First-principles data

When the complexation equilibrium [Cu(H₂O)₆]²⁺ + H₂P₂O₇²⁻ ⇌ [Cu(H₂P₂O₇)(H₂O)₅] + H₂O in water (ligand, in any protonation state: pyrophosphate) is calculated with PBE0-D3(BJ)/SMD//B3LYP-D4 with 12 explicit outer waters (remark: the same calculation in ωB97M-V/SMD missed its lab check; the method's mean absolute error on like measurements is 2.2 log units), the log10 of the binding constant at 25 °C is 4.2. We ran r2SCAN-D4/SMD//B3LYP-D4 with no outer waters on [Al(H₂O)₆]³⁺(aq) + NO₂⁻(aq) ⇌ [Al(NO₂)(H₂O)₅]²⁺(aq) + H₂O (ligand, in any protonation state: nitrite) (remark: the same calculation in ωB97M-V/SMD missed its lab check; the method's mean absolute error on like measurements is 8.8 log units) and found that its log10 of the binding constant at 25 °C is 7.3.